First-principles data

SevenNet-0 (machine-learned potential) gives Pt2SSe2Te (space group P3m1) (remark: doubtful: it includes the strain energy of another functional's geometry) an energy relative to the composition-weighted average of Pt$_{2}$SSe$_{3}$ and Pt$_{2}$STe$_{3}$ in their P3m1 forms of -5.329 meV per atom.